Simulation summary

1. reaction Cu(hfac)(cod)* + H* → Cu(cod)* + Hhfac* on Al/Cu-terminated η2-CuAl(001) (axes b < c < a), Hhfac: hexafluoroacetylacetone (enol), cod: 1,5-cyclooctadiene, hfac: hexafluoroacetylacetonate: optB88-vdW//rev-vdW-DF2 (remark: this method puts whole depositions too far uphill; an adsorbed state has a lower form, perhaps behind a barrier) surface reaction energy ΔE, each adsorbate in its own cell -0.18 eV
2. alpha-Al2O3 (R-3c), (Ca_Al–Zn_Al) defect complex, lowest-energy configuration for each charge state: DFT-HSE06 (remark: not checked against measurements) V_rel (q = -1, E_F = VBM) 17.4 Å^3, Ω_rel for q = -1 with E_F at the conduction-band minimum 9.2 Å^3
3. reaction Ti(N(CH3)2)Cl* → Ti(N(CH3)2)* + Cl* on Si/Ti-terminated Ti5Si3(0001): RPBE//rev-vdW-DF2 (remark: the program warned about an electronic state) E_a from the adsorbed reactant 0.46 eV
4. fcc Au, tin–vacancy pair moving on the gold sublattice, path: the lowest for long-range travel: RPBE (remark: a rival form or path lies close; the same calculation in PBEsol missed its lab check) minimum eigenvalue of ΔP_ij = P_ij(saddle) − ⟨P_ij(ground state)⟩, averaged over orientations, P being the elastic dipole tensor (positive for expansion) 1.0 eV, intermediate principal value of the saddle-point elastic dipole tensor relative to the orientation-averaged ground state (positive = expansive) 1.8 eV, largest principal value of the saddle-point elastic dipole tensor relative to the orientationally averaged ground-state dipole tensor (positive for lattice expansion) 4.7 eV